At the HSE06+D3(BJ) level, Bi substituting for Ti (3-fold site) in Ti2Mo2S7Te (P3m1) (1 in 8) (remark: doubtful: it includes the strain energy of another functional's geometry) shows a substitution energy of 4.7 eV.